When InGaS2 (space group I4/mcm) is calculated with PBEsol, the R(589 nm) is 27.53 %, the refractive index at 589 nm is 3.167, the refractive index at 193 nm is 1.790 and the k (193 nm) is 1.981.